Calculated properties

We ran r2SCAN+rVV10 on rhombohedral NaTbSe2 [R-3m, rhombohedral] and found that its √⟨u²⟩ per Cartesian component for Na at 298 K is 0.135 Å, its √⟨u²⟩ per Cartesian component for Tb at 298 K is 0.091 Å and its √⟨u²⟩ per Cartesian component for Se at 298 K is 0.093 Å.
We ran DFT (r2SCAN) on orthorhombic Sm3RuO7 [Amm2, orthorhombic] and found that its √⟨u²⟩ per Cartesian component for Sm at 298 K is 0.079 Å, its √⟨u²⟩ per Cartesian component for Ru at 298 K is 0.063 Å and its √⟨u²⟩ per Cartesian component for O at 298 K is 0.096 Å.
When TmPdSn [P-62m] is calculated with DFT (r2SCAN), the √⟨u²⟩ per Cartesian component for Tm at 298 K is 0.085 Å, the √⟨u²⟩ per Cartesian component for Pd at 298 K is 0.089 Å and the √⟨u²⟩ per Cartesian component for Sn at 298 K is 0.079 Å.
We ran r2SCAN+U on monoclinic Ca5MnO6 [C2/m, monoclinic] and found that its √⟨u²⟩ per Cartesian component for Ca at 298 K is 0.069 Å, its √⟨u²⟩ per Cartesian component for Mn at 298 K is 0.091 Å and its √⟨u²⟩ per Cartesian component for O at 298 K is 0.078 Å.
We ran DFT (r2SCAN) on monoclinic NbP2 [C2/m, monoclinic] and found that its √⟨u²⟩ per Cartesian component for Nb at 298 K is 0.051 Å and its √⟨u²⟩ per Cartesian component for P at 298 K is 0.066 Å.
When orthorhombic Eu(SeO3)Cl [Pnma, orthorhombic] is calculated with DFT (r2SCAN), the √⟨u²⟩ per Cartesian component for Eu at 298 K is 0.111 Å, the √⟨u²⟩ per Cartesian component for Se at 298 K is 0.120 Å, the √⟨u²⟩ per Cartesian component for Cl at 298 K is 0.181 Å and the √⟨u²⟩ per Cartesian component for O at 298 K is 0.148 Å.
When tetragonal Zr2Ni2InBi [I-42d, tetragonal] is calculated with DFT (r2SCAN), the √⟨u²⟩ per Cartesian component for Zr at 298 K is 0.067 Å, the √⟨u²⟩ per Cartesian component for Ni at 298 K is 0.071 Å, the √⟨u²⟩ per Cartesian component for In at 298 K is 0.071 Å and the √⟨u²⟩ per Cartesian component for Bi at 298 K is 0.067 Å.
When monoclinic VP2O7 [C2/c, monoclinic] is calculated with r2SCAN+U, the √⟨u²⟩ per Cartesian component for V at 298 K is 0.080 Å, the √⟨u²⟩ per Cartesian component for P at 298 K is 0.079 Å and the √⟨u²⟩ per Cartesian component for O at 298 K is 0.102 Å.
When KNa3WO5 [C2/m] is calculated with DFT (r2SCAN), the √⟨u²⟩ per Cartesian component for K at 298 K is 0.125 Å, the √⟨u²⟩ per Cartesian component for Na at 298 K is 0.116 Å, the √⟨u²⟩ per Cartesian component for W at 298 K is 0.079 Å and the √⟨u²⟩ per Cartesian component for O at 298 K is 0.105 Å.
When orthorhombic LaBiAl2O6 [Imm2, orthorhombic] is calculated with DFT (r2SCAN), the √⟨u²⟩ per Cartesian component for La at 298 K is 0.070 Å, the √⟨u²⟩ per Cartesian component for Bi at 298 K is 0.078 Å, the √⟨u²⟩ per Cartesian component for Al at 298 K is 0.061 Å and the √⟨u²⟩ per Cartesian component for O at 298 K is 0.079 Å.
When GdF3 [Pnma] is calculated with DFT (r2SCAN), the √⟨u²⟩ per Cartesian component for Gd at 298 K is 0.066 Å and the √⟨u²⟩ per Cartesian component for F at 298 K is 0.094 Å.
When hexagonal YCo(CN)6 [P63/mmc, hexagonal] is calculated with DFT (r2SCAN), the √⟨u²⟩ per Cartesian component for Y at 298 K is 0.087 Å, the √⟨u²⟩ per Cartesian component for Co at 298 K is 0.088 Å, the √⟨u²⟩ per Cartesian component for C at 298 K is 0.124 Å and the √⟨u²⟩ per Cartesian component for N at 298 K is 0.166 Å.